GaNbO4(110) surface in C2/m, No. 12, t_film = 7.2 Å / DFT (r2SCAN) / electron affinity 3.62 eV
tetragonal ZrO2(100) surface, t_film = 3.6 Å / SevenNet-l3i5 (machine-learned potential) / surface energy 0.78 J/m²; vs observed: ZrO2 (tetragonal, P42/nmc): mean surface energy = 0.9 J/m² (nanostructure, surface enthalpy, nanocrystalline samples, area from XRD crystallite size, oxide melt solution calorimetry)
L12 Pd3Fe(111) surface, t_film = 11.2 Å / MACE-MPA-0 (machine-learned potential) / surface energy 1.42 J/m²
MgSnO2(010) surface in P2_1/m, No. 11, t_film = 7.0 Å / DFT-PBEsol / calculated band gap 1.73 eV
auricupride (Cu3Au), (111)-oriented surface, t_film = 4.3 Å / DFT-PBEsol (remark: doubtful: the k-mesh, or the interpolation on it, may be too coarse) / work function 5.05 eV
InGaNAs in P3m1, No. 156 / DFT-PBE / formation energy 0.22 eV per atom
ZrTi4N5(001) surface in I4/m, No. 87, t_film = 4.3 Å / PW91 (remark: doubtful: it includes the strain energy of another functional's geometry) / surface energy 1.33 J/m²
L12 ScAl3 in Pm-3m, (111) surface, 11.8 Å film / PET-OMat-S (machine-learned potential) / surface energy 1.13 J/m²
pyrochlore La2Hf2O7 / DFT-PBE / calculated band gap 4.36 eV; vs observed: La2Hf2O7 (pyrochlore, Fd-3m): optical gap = 5.55 eV (film, indirect, annealed at 950 C, transmittance Tauc plot)
Mg3Ru2(001) surface in P4_132, No. 213, t_film = 5.2 Å / DFT (LDA) / work function 3.58 eV
AlB2-type YB2, point defect Zr_Y, substitution level 1/8 / DFT (r2SCAN) / density of states within about 0.4 eV of the Fermi level 0.273 states/eV per atom
Mo4IrPt3 in Pmm2, No. 25 / TPSS (remark: doubtful: the average over energy may be far from the value at the Fermi level itself, and can even change the other way) / density of states within about 0.4 eV of the Fermi level 0.592 states/eV per atom
L10 PdNi in P4/mmm / DFT-PBEsol / longitudinal speed of sound in a polycrystal 5.406 km/s / transverse speed of sound in a polycrystal 2.739 km/s / elastic Debye temperature 392.9 K
Sr3MgNb2O9 in P-3m1, No. 164 / DFT-PBE / volume 13.2 Å³ per atom
Mg2PCl in P-6m2, No. 187 / DFT-PBEsol / lattice constant a 4.481 Å / lattice constant c 5.163 Å / density 2.127 g/cm³ / mean distance to the nearest neighbour 2.582 Å / shortest distance between two atoms 2.582 Å
Mg3Al2N4 in C2/c / PET-OMAD-S+D3(BJ) (machine-learned potential) / volume 10.5 Å³ per atom
SiGe in C2/m, No. 12, point defect Sb_Ge (site 3 of 3), doped with 5.56% antimony / DFT-PBEsol / calculated widest gap near the Fermi level 0.381 eV / calculated gap between filled and empty levels 0.000 eV; vs observed: Si0.5Ge0.5 (alloy, amorphous): optical gap = 1.43 eV (film, hydrogenated a-Si,Ge:H, about 50 at.% Ge, magnetron sputtered, Tauc plot)
Sb4Se3Te3, sheet / hybrid DFT (HSE06) (remark: doubtful) / electron affinity 4.32 eV
Pb4SnSe4Te in R3m, (11-20) surface, 4.3 Å film / WC / electron affinity 3.28 eV
Mo2AsP(100) surface in Pmn2_1, No. 31, t_film = 9.8 Å / SevenNet-0 (machine-learned potential) / surface energy 1.25 J/m²
CuInSSe(11-20) surface in R3m, No. 160, t_film = 4.0 Å / DFT-PBE / ionization energy 5.43 eV
rutile WO2 in P42/mnm, (100) surface, 15.0 Å film / PET-OMAD-S (machine-learned potential) / surface energy 1.65 J/m²
NiCu3(110) surface in Pmmm, No. 47, t_film = 6.2 Å / EAM (force field) / surface energy 2.19 J/m²
Zr4C3N in Pm-3m, No. 221 / rSCAN / density of states within about 0.4 eV of the Fermi level 0.185 states/eV per atom